Calculated properties

Hf$_{4}$ZrS$_{10}$ (space group C2/m), two-dimensional crystal, 2 layers thick by r2SCAN+rVV10 => E$_{vac}$ − E$_{CBM}$ 5.26 eV
hexagonal-diamond Ge (space group P63/mmc), (11-20) surface, 4.0 Å film, hydrogen-capped by rSCAN => E$_{vac}$ − E$_{CBM}$ 2.63 eV
CsCl-type CsI (space group Pm-3m), (110) surface, 16.5 Å film by rSCAN => E$_{vac}$ − E$_{CBM}$ 1.29 eV; vs experiment: CsI (Pm-3m): electron affinity = 0.1 eV
cubic Ag2O (space group Pn-3m), (111) surface, 13.6 Å film by r2SCAN => E$_{vac}$ − E$_{CBM}$ 4.44 eV
Ga$_{2}$TeS, two-dimensional crystal by LDA (remark: doubtful) => E$_{vac}$ − E$_{CBM}$ 3.96 eV
InGaZnO4 (space group R3m), (11-20) surface, 6.6 Å film by PBEsol => E$_{vac}$ − E$_{CBM}$ 4.79 eV
rock-salt LiCl (space group Fm-3m), (110) surface, 7.2 Å film by HSE06@PBE => E$_{vac}$ − E$_{CBM}$ 1.41 eV
BaCaF$_{4}$ (space group R-3m), (11-20) slab, 4.1 Å slab by PW91 => E$_{vac}$ − E$_{CBM}$ 1.20 eV
Ga$_{2}$TeSe, two-dimensional crystal by PBE (remark: doubtful) => E$_{vac}$ − E$_{CBM}$ 3.98 eV
GeSiO4 (space group P21), (001) surface, 14.1 Å film by HSE06@PBE => E$_{vac}$ − E$_{CBM}$ 4.70 eV
HfZrO4 (space group P21/m), (010) surface, 3.6 Å film by HSE06@PBE => E$_{vac}$ − E$_{CBM}$ 1.82 eV
SnSb$_{2}$S$_{2}$Te$_{2}$ (space group R-3m), (10-11) slab, 3.5 Å slab by r2SCAN => E$_{vac}$ − E$_{CBM}$ 4.56 eV
ilmenite LN, (10-11) slab, 17.3 Å slab by HSE06@PBE => E$_{vac}$ − E$_{CBM}$ 3.01 eV; vs experiment: LiNbO3 (R3c): electron affinity = 1.5 eV
GeS2 (space group P42/nmc), sheet, 4 layers by r2SCAN+D3(BJ) => E$_{vac}$ − E$_{CBM}$ 4.31 eV
HfZrPtS$_{6}$, neutral hafnium vacancy defect (VHf) in a sheet, calculated in a cell of 36 atoms by optB88-vdW => E$_{vac}$ − E$_{CBM}$ 6.58 eV
zinc-blende SiGe (space group F-43m), (110) slab, 7.9 Å layer with hydrogen surface passivation by PBE => E$_{vac}$ − E$_{CBM}$ 3.35 eV
hafnia, (100) surface slab, ~7 Å thick by PBEsol => E$_{vac}$ − E$_{CBM}$ 2.17 eV
Cd2SeTe (space group P3m1), (11-20) surface, 8.9 Å film by PBE0@PBE => E$_{vac}$ − E$_{CBM}$ 3.49 eV
TlInS2-II (space group R-3m), (11-20) surface, 7.7 Å film by HSE06 => E$_{vac}$ − E$_{CBM}$ 4.22 eV
MgZn4S5 (space group I-4), (100) surface, 8.6 Å film by PBEsol+D3 => E$_{vac}$ − E$_{CBM}$ 4.08 eV
CoF2 (space group P42/mnm), (100) surface, 6.9 Å film by PBEsol => E$_{vac}$ − E$_{CBM}$ 5.66 eV
Mo$_{2}$S$_{3}$Se, two-dimensional crystal by r2SCAN (remark: doubtful) => E$_{vac}$ − E$_{CBM}$ 4.29 eV
Bi$_{3}$Sb$_{3}$Se$_{4}$Te$_{5}$, two-dimensional crystal by r2SCAN+rVV10 (remark: doubtful) => E$_{vac}$ − E$_{CBM}$ 4.33 eV
BAlAsBi (space group R3m), (11-20) slab, 7.9 Å slab by MS2 => E$_{vac}$ − E$_{CBM}$ 4.14 eV
tetragonal BiOI (space group P4/nmm), sheet, 1 layer by PBE+D3 => E$_{vac}$ − E$_{CBM}$ 4.69 eV
SnGeO$_{4}$ (space group I4$_{1}$md), (110) slab, 7.0 Å slab by PBE+D3 => E$_{vac}$ − E$_{CBM}$ 6.54 eV
Si$_{2}$CGe (space group Cm), (010) slab, 6.8 Å slab by LDA => E$_{vac}$ − E$_{CBM}$ 4.90 eV
CsNC (space group Amm2), (010) slab, 8.6 Å slab by r2SCAN+D4 => E$_{vac}$ − E$_{CBM}$ 0.97 eV
Ge6Te5S, sheet by PBE => E$_{vac}$ − E$_{CBM}$ 3.36 eV
tetragonal germania, (001) slab, 4.3 Å slab by HSE06@PBE => E$_{vac}$ − E$_{CBM}$ 6.14 eV
CuBiSCl$_{2}$ (space group Cmcm), (100) slab, 8.0 Å slab by PBE => E$_{vac}$ − E$_{CBM}$ 4.40 eV
Li$_{2}$PdO$_{2}$ (space group Immm), (010) slab, 7.6 Å slab by HSE06@PBE => E$_{vac}$ − E$_{CBM}$ 2.43 eV